- single interstitial Li atom in a-W$_{50}$Si$_{20}$N$_{30}$, largest interstitial voids as initial sites, relaxed, arithmetic mean over sites: r2SCAN (remark: a learned potential made the glass) Li Bader charge in the transition state for the lowest-barrier migration hop 0.83 e, V$_{Bader}$(Li) at the lowest-barrier saddle point 2.6 Å³, magnetic moment of Li at the saddle point of the lowest-barrier hop 0 μ_B, nearest-neighbor distance of Li at the saddle point of the lowest-barrier hop 1.90 Å
- AlN (aluminum nitride), C atom occupying a N lattice site neighboring a Li atom occupying an Al lattice site ($\mathrm{C_{N}}$–$\mathrm{Li_{Al}}$), charge -1, atom: Li with 3 N at 1.94 to 1.95 Å and 1 C at 2.49 Å, part of the defect: r2SCAN ground-state Bader charge of Li 0.82 e
- AlIr [No. 221], Li diffusing by the vacancy mechanism, occupying the Ir lattice site, associated with a missing Ir atom: r2SCAN QTAIM (Bader) net atomic charge of Li at the saddle point 0.81 e, Li magnetic moment at the saddle point 0 μ_B, defect relaxation volume in the saddle-point configuration 0.1 Å³, shortest Li-Al interatomic distance at the saddle point 2.29 Å, shortest Li-Ir interatomic distance at the saddle point 2.78 Å
- monoclinic hafnia, Ca atom occupying a Hf lattice site neighboring interstitial Li ($\mathrm{Ca_{Hf}}$–$\mathrm{Li_{i}}$), charge -1, atom: Li with 5 O at 1.89 to 2.26 Å, 1 Ca at 2.33 Å and 1 Hf at 2.63 Å, part of the defect: r2SCAN ground-state Bader charge of Li 0.84 e